When Hg3Bi2P4 (C2/m, No. 12) is calculated with r2SCAN+rVV10, the ρ_calc is 8.41 g/cc, the energy above the convex hull of competing phases is 127 meV per atom, the cohesive energy is 2.26 eV per atom and the DOS at E_F is 0.22 per eV per atom.